Calculated properties

Task: estimate the B3LYP-D4/C-PCM result for the second intermediate in the aqueous cleavage of the B-O bond of B(OH)2-OPO(OH)2 (a cluster model of borophosphosilicate glass) by acid hydrolysis with H3O⁺ (3 further explicit waters, etchant at 1 mol/L, associative path; at this point: adduct).
Answer: B-O distance (bond to the leaving group) 1.542 Å

Task: estimate the PBE0-D3(BJ) result for gaseous B(OH)3.
Answer: B-O distance (centre to ligand) 1.366 Å, intrinsic atomic orbital charge on the central B 0.74 e and Bader charge on the central B 2.39 e

Task: estimate the B3LYP-D4/C-PCM result for the second intermediate in the aqueous cleavage of the B-O bond of B(OH)2-OSi(OH)3 (a cluster model of borosilicate glass) by two HF (3 further explicit waters, etchant at 1 mol/L, its parts already together, associative path; at this point: adduct).
Answer: B-O distance (bond to the leaving group) 1.424 Å, B-F distance (new bond) 1.407 Å and angle between the new bond and the bond to the leaving group 111 degrees

Task: estimate the B3LYP-D4/C-PCM result for the first intermediate in the aqueous cleavage of the B-O bond of B(OH)2-OSi(OH)3 (a cluster model of borosilicate glass) by H2SO4 (3 further explicit waters, etchant at 1 mol/L, its parts already together, associative path; at this point: adduct).
Answer: B-O distance (bond to the leaving group) 1.404 Å